Calculated properties

Formula & Method & Remark & Result \\
\hline
reaction 2 Ni(CH2CHCH2)2(g) + 4 SiHCl3(g) → Ni2Si(s) + 3 SiCl4(g) + 4 CH3CHCH2(g) & RPBE//rev-vdW-DF2 & this method missed its lab check, putting depositions too far uphill & reaction energy (electronic) -4.61 eV; thermodynamic driving force as ΔG of reaction at 200 °C, each gas at 1 bar -5.05 eV; thermodynamic driving force as ΔG of reaction at 300 °C, each gas at 1 bar -5.20 eV; thermodynamic driving force as ΔG of reaction at 400 °C, each gas at 1 bar -5.34 eV \\
CHOH* dissociation into CH* and OH* on the Al/Sc-terminated Al$_{3}$Sc(111) surface & r²SCAN+rVV10//rev-vdW-DF2 & the same calculation in rev-vdW-DF2 missed its lab check & reaction barrier measured from the adsorbed reactant 0.47 eV \\